Simulation summary

According to r²SCAN+rVV10, TiMoW2Te8 (P3m1) has a density of states within about 0.4 eV of the Fermi level of 0.229 states/eV per atom.

At the HSE06 level, Ti3C2O (C2/m) shows a density of states within about 0.4 eV of the Fermi level of 0.257 states/eV per atom, a shear modulus (Hill average) of 184.6 GPa, a Young's modulus (Hill average) of 447.9 GPa, a Poisson's ratio (Hill average) of 0.213, a longitudinal speed of sound in a polycrystal of 9.911 km/s and a transverse speed of sound in a polycrystal of 5.984 km/s.